DFT results

Compound & Space group & Case & observed & Functional & Result \\
\hline
Ge4SeS3 & P-1 & - & - & r2SCAN+rVV10 & axial strain εa (%) at a volume strain of 1% 0.34; Δb/b (%) per 1% ΔV/V 0.33; percent expansion of the c axis for 1% volume expansion 0.40 \\
BaZrSi2O7 & P21/c & for T = 300 K & - & r²SCAN & median mean free path Λ of thermal energy carriers 55 nm; median group velocity vg of the heat carriers 2.9 km s⁻¹; median τ of heat-carrying phonons 16 ps \\
Ca2Ni12P7 (calcium nickel phosphide) & P-6 & - & - & r²SCAN & electrical resistivity along the a axis at room temperature 170 micro-ohm cm; ρ (I ∥ c) at room temperature 50 micro-ohm cm \\
GaTaO4 & Cmmm & at 600 K & - & r²SCAN & κL 6.9 W/(m K); lattice thermal conductivity without isotope scattering 6.9 W/(m K); lattice thermal conductivity at a grain size of 100 nm 5.4 W/(m K); lattice thermal diffusivity 2.0 mm²/s; isochoric heat capacity per unit volume 3.50 MJ/(m³ K); heat-capacity-weighted anharmonic linewidth-to-frequency ratio in percent 6.1 \\
TaVO4 & P2/c & at 300 K & - & r2SCAN+U & 50% thermal conductivity accumulation frequency at 100 nm grain size 99 cm⁻¹; 90% thermal conductivity accumulation frequency at 100 nm grain size 312 cm⁻¹ \\
CaMg2MnS4 (calcium magnesium manganese sulfide) & I4/mmm & - & - & r²SCAN & avg. on-site spring constant k of Ca 129 N/m; avg. on-site spring constant k of Mg 56 N/m; avg. on-site spring constant k of Mn 65 N/m; avg. on-site spring constant k of S 101 N/m \\
La3FeAlS7 (lanthanum iron aluminum sulfide) & P63 & - & - & r2SCAN and HSE06 & highest polar longitudinal optical phonon frequency 495 cm⁻¹ \\
Zn2Sn2SbP3 & C2 & - & - & r2SCAN+rVV10 and r2SCAN & second-order elastic constant C46 0.1 GPa \\
Al8SbAs7 & F-43m & n-type carriers & - & HSE06 with spin–orbit coupling & thermoelectric power (TEP) at 900 K with doping of 1e+18 per cubic centimetre -502 μV K⁻¹; thermoelectric power (TEP) at 900 K with doping of 1e+19 per cubic centimetre -310 μV K⁻¹; thermoelectric power (TEP) at 900 K with doping of 1e+20 per cubic centimetre -164 μV K⁻¹ \\
Te & R-3 & at 300 K & Te (P3121): thermal conductivity = 2.35 W/(m K) (300 K) & r2SCAN+rVV10 & κL 1.2 W/(m K); lattice thermal conductivity without isotope scattering 1.2 W/(m K); lattice thermal conductivity at a grain size of 100 nm 1.0 W/(m K); lattice thermal diffusivity 1.0 mm²/s; isochoric heat capacity per unit volume 1.18 MJ/(m³ K); heat-capacity-weighted anharmonic linewidth-to-frequency ratio in percent 2.4 \\
NdBr3 (neodymium bromide) & Cmcm & n-type carriers & - & r2SCAN with spin–orbit coupling & thermoelectric power (TEP) at 600 K with doping of 1e+18 per cubic centimetre -595 μV K⁻¹; thermoelectric power (TEP) at 600 K with doping of 1e+19 per cubic centimetre -397 μV K⁻¹; thermoelectric power (TEP) at 600 K with doping of 1e+20 per cubic centimetre -207 μV K⁻¹; thermoelectric power (TEP) at 600 K with doping of 1e+21 per cubic centimetre -69 μV K⁻¹ \\
KPrSiS4 & P21 & - & - & HSE06 & optical dielectric constant 4.27; refraction index 2.07; birefringence magnitude 0.239; sub-bandgap reflectance 0.121; electronic polarizability 22.0 Å³ per formula unit \\